First-principles data

Task: estimate the r²SCAN+D3(BJ) result for tetragonal Mg$_4$CuZn (I422, tetragonal).
Answer: theoretical bandgap 0.00 eV

Task: estimate the PET-OMAD-S (machine-learned potential) result for substitutional antimony on the selenium site (site 3 of 3) in triclinic ordered NbWS$_{2.5}$Se$_{1.5}$ (P1, triclinic) (1/6 substitution) (remark: doubtful: it includes the strain energy of another functional's geometry).
Answer: substitution energy 1.56 eV

Q: What does HISS give for CaS2 (Immm)?
A: The G$_{Hill}$ is 15.94 GPa, the VRH Young's modulus is 43.21 GPa, the Poisson's ratio ν$_H$ in the Hill approximation is 0.356, the polycrystalline longitudinal elastic wave velocity v$_l$ is 5.375 km/s, the polycrystalline shear wave velocity is 2.543 km/s and the elastic Debye temperature θ$_D$ is 297.8 K.

Task: estimate the r²SCAN+rVV10 result for the (1 0 0) facet of tetragonal Ta$_4$Cr (I4/m, tetragonal) (3.6 Å thick).
Answer: surface energy γ 2.87 J m⁻²

Task: estimate the HSE06 hybrid DFT result for the (0 1 0) facet of monoclinic AgInSTe (Cc, monoclinic) (8.6 Å thick).
Answer: theoretical bandgap 2.09 eV

Task: estimate the HISS result for the (11$\bar{2}$0) facet of rhombohedral AcGaF$_6$ (R$\bar{3}$m, rhombohedral) (10.7 Å thick).
Answer: theoretical bandgap 9.57 eV

Q: What does r²SCAN+D3(BJ) give for monoclinic Ca$_2$SOCl$_2$ (C2, monoclinic)?
A: The cell volume per atom is 22.3 Å^3/atom.

Q: What does r²SCAN+SOC give for the (0 1 0) facet of orthorhombic CuNiSbS$_3$ (P2$_1$2$_1$2$_1$, orthorhombic) (11.1 Å thick)?
A: The theoretical E$_g$^dir is 0.411 eV.

Q: What does GAM give for Ba3Ti4O9 (R-3m)?
A: The average DOS within approximately ±0.4 eV of the Fermi level is 0.383 states/eV per atom, the spin polarisation near the Fermi level is 56.86 % and the maximum site-projected spin moment is 0.806 μ_B.

Task: estimate the AM05 result for substitutional strontium on the titanium site in half-Heusler TiPtGe (1/8 substitution) (remark: doubtful: it includes the strain energy of another functional's geometry).
Answer: substitution energy 2.86 eV

Q: What does r²SCAN+rVV10 give for tetragonal ScAgCr$_2$O$_8$ (I$\bar{4}$m2, tetragonal)?
A: The theoretical widest band gap in the vicinity of the Fermi level is 0.733 eV and the theoretical highest occupied to lowest unoccupied eigenvalue gap is 0.733 eV.

Task: estimate the HSE06 hybrid DFT result for a neutral arsenic-on-phosphorus antisite (site 4 of 6) in orthorhombic ordered Ga$_{0.75}$Al$_{0.25}$P$_{0.75}$As$_{0.25}$ (Pmm2, orthorhombic) (32-atom supercell, referenced to the pure elements) (remark: doubtful: it includes the strain energy of another functional's geometry).
Answer: E$_{form}$ 0.16 eV

Q: What does HSE06 hybrid DFT give for substitutional lanthanum on the barium site in tetragonal Ba$_2$SrHf$_2$O$_7$ (I4/mmm, tetragonal) (1/4 substitution) (remark: doubtful)?
A: The theoretical widest band gap in the vicinity of the Fermi level is 4.304 eV, the cell spin magnetic moment is 0.002 μ_B and the maximum site-projected spin moment is 0.031 μ_B.

Q: What does DFT (PBEsol) give for substitutional molybdenum on the silicon site in hexagonal Co$_3$Si (P6$_3$/mmc, hexagonal) (1/6 substitution)?
A: The average DOS within approximately ±0.4 eV of the Fermi level is 1.299 states/eV per atom.

Q: What does r2SCAN meta-GGA give for HfPdZn2 (F-43m)?
A: The a-axis length is 6.315 Å.

Q: What does MS-PBEl give for substitutional iridium on the strontium site in rock-salt SrO (Fm$\bar{3}$m, cubic) (1/27 substitution)?
A: The cell spin magnetic moment is 1 μ_B and the maximum site-projected spin moment is 0.799 μ_B.

Q: What does r2SCAN meta-GGA give for a neutral oxygen monovacancy in a sheet of ZrP$_2$O$_6$F$_2$ (33-atom supercell, referenced to the pure elements)?
A: The E$_{form}$ is 4.70 eV.

Q: What does HSE06 hybrid DFT give for the (0001) facet of hexagonal ordered Sn$_{0.5}$Ge$_{0.5}$ (P6$_3$/mmc, hexagonal) (film thickness: 21.2 Å, termination: H)?
A: The CBM depth below vacuum is 4.31 eV.

Task: estimate the HISS result for the (10$\bar{1}$0) facet of rhombohedral La$_6$IrCo (R$\bar{3}$, rhombohedral) (7.8 Å thick).
Answer: work function 2.68 eV

Q: What does HSE06 hybrid DFT give for the (11-20) surface of YbCuSb (P63mc) (4.5 Å film) (remark: doubtful: this k-mesh is coarse for a metal; 4f levels left out)?
A: The E$_{vac}$ − E$_{VBM}$ is 4.15 eV.

Q: What does r2SCAN meta-GGA give for monoclinic Au$_2$Ag$_3$In$_2$ (C2/m, monoclinic)?
A: The smallest interatomic separation is 2.854 Å.

Task: estimate the DFT (PBEsol) result for a (11$\bar{2}$0) slab of IrRhNi$_2$Al$_4$ (approximately 8 Å thick, {110} in cubic notation, with cobalt replacing the outermost aluminum).
Answer: average DOS within approximately ±0.2 eV of the Fermi level 1.212 states/eV per atom, spin polarisation near the Fermi level -64.54 % and maximum site-projected spin moment 1.796 μ_B

Q: What does DFT (PBEsol) give for a neutral Pt vacancy in Pt4Ag5 (I4/mmm) (27-atom cell, Ag-rich)?
A: The E$_{form}$ is 1.08 eV.

Task: estimate the DFT (PBEsol) result for a neutral antimony monovacancy in tetragonal Ta$_2$NbSb (P4$_2$/mmc, tetragonal) (32-atom supercell, referenced to the pure elements).
Answer: E$_{form}$ 5.27 eV